Within r2SCAN, the (10-11) surface of Ti4Mo3 (space group R-3m) (11.3 Å film) is found to have a work function of 3.20 eV. A La atom occupying an Y lattice site in scheelite-type O4VY (space group I41/a, #88) (substituted fraction x = 1/4) was studied in r2SCAN, where its lattice constant a equals 5.071 Å, its lattice constant c equals 11.39 Å, its mean distance from the doped site to its 8 nearest neighbours equals 2.476 Å and its change in volume per atom equals 3.442 %. Within HSEsol, orthorhombic Ni2PdRh2 (space group Immm, #71) is found to have a density of states within about 0.4 eV of the Fermi level of 0.525 states/eV per atom, a spin polarisation near the Fermi level of -37.33 % and a largest spin moment on one atom of 1.190 μB. tetragonal BrCl3H4Yb4 (space group I4mm, #107) was studied in r2SCAN, where its formation energy equals -1.65 eV/atom. Within PBEsol, a film, in (100) orientation, of AuCuRb2Te2 (around 8 Å in thickness, indices relative to the ordered structure's axes, outermost Rb exchanged for K) (remark: doubtful) is found to have a share of 589 nm light that the free film absorbs of 2.022 %. Within SCAN+rVV10, S substituting for Te (site 1 of 5) in MgCd5SeTe5 (space group Pm) (1 in 10) (remark: doubtful: it includes the strain energy of another functional's geometry) is found to have a substitution energy of -0.55 eV. A Pt atom occupying a Nb lattice site in trigonal LiNbO3 (substituted fraction x = 1/8) was studied in vdW-DF-C09 (remark: doubtful: it includes the strain energy of another functional's geometry), where its substitution energy equals 9.14 eV. Within r2SCAN, BaSr2Zr2PbO9 (space group P3m1) (remark: doubtful) is found to have a hole mass (harmonic mean over directions) of 1.283 m_e.